LDA run on Mn6Te5S (space group R3) finished: net magnetic moment = 0.00 μB/atom